According to r2SCAN+SOC, the Au2 Ir1 Zn5(100) surface in I4/mmm (slab thickness = 8.0 Å) (remark: doubtful: it includes the strain energy of another functional's geometry) has a surface energy σ of 1.12 J m⁻².
According to r2SCAN, the La1 Nb1 Si3(112̄0) surface in P6₃/mmc (slab thickness = 6.2 Å) has a surface energy σ of 1.62 J m⁻².